First-principles data

We ran PET-OMAD-S (machine-learned potential) on MgHg2Zn2S5 [Imm2] (remark: without LO-TO splitting) and found that its highest phonon wavenumber at q = 0 (without LO–TO splitting) is 378 cm-1.
We ran EAM (force field) on CoCuAg8 [Cmmm] (at the lattice parameters of CoCuPt8) (remark: without LO-TO splitting) and found that its highest phonon wavenumber at q = 0 (without LO–TO splitting) is 259 cm-1.
When ZrNbV4 [F-43m] ([111] axis strained uniaxially by -0.5%) is calculated with PET-OMAD-S (machine-learned potential) (remark: without LO-TO splitting), the highest phonon wavenumber at q = 0 (without LO–TO splitting) is 319 cm-1.
We ran DFT-PBEsol on Y2In3Ga3As8 [P3m1] (remark: without LO-TO splitting) and found that its highest phonon wavenumber at q = 0 (without LO–TO splitting) is 259 cm-1.
We ran DFT-HSE06 on calcium pyroniobate [Cmc21] (at the lattice parameters of Sr2Nb2O7) (remark: without LO-TO splitting) and found that its highest phonon wavenumber at q = 0 (without LO–TO splitting) is 894 cm-1.
We ran DFT-r2SCAN on InAl6Sb3As4 [C2/m] (pressure: 4 GPa) (remark: without LO-TO splitting) and found that its highest phonon wavenumber at q = 0 (without LO–TO splitting) is 291 cm-1.
We ran DFT-PBEsol on B20 PtAl (remark: without LO-TO splitting) and found that its highest phonon wavenumber at q = 0 (without LO–TO splitting) is 345 cm-1.
When SnMoS3Te [P3m1] is calculated with HSE06+D3(BJ) (remark: without LO-TO splitting), the highest phonon wavenumber at q = 0 (without LO–TO splitting) is 470 cm-1.